Calculated properties

- NbMoS₂Se₂ in No. 187, neutral Se-on-Mo antisite, 24-site supercell, all Δμ = 0 relative to the elemental phases: r2SCAN+D3(BJ) defect formation energy 5.11 eV
- CaMgNiGe₂ in No. 119, neutral vacant Ni site, 25-site supercell, all Δμ = 0 relative to the elemental phases: DFT (PBEsol) defect formation energy 0.97 eV
- Zn₁₃Al₂ in No. 166, neutral vacant Zn site (9-fold site), 30-atom host supercell, Zn-rich regime: DFT (r2SCAN) (remark: doubtful: the cells may differ in a second way, such as a distortion that only some of them made, so their differences needn't come from the stated change) defect formation energy 0.50 eV
- NaBe₄As₃ in No. 123, neutral vacant As site (4-fold site), 64-site supercell, all Δμ = 0 relative to the elemental phases: BEEF-vdW (remark: doubtful: it includes the strain energy of another functional's geometry) defect formation energy 2.71 eV